Simulation summary

- iridium interstitial in amorphous CaMgSi2O6, q = -1, average of the lowest-energy sites of the cells: r2SCAN (remark: this method missed its lab check; a learned potential made the glass) d_min(Ir–X), X = any neighbouring atom 2.01 Å
- iridium interstitial in amorphous InGaZnO4, q = +3, average of the lowest-energy sites of the cells: r2SCAN (remark: this method missed its lab check; a learned potential made the glass; charge or spin leaves the guest in some cells) d_min(Ir–X), X = any neighbouring atom 2.00 Å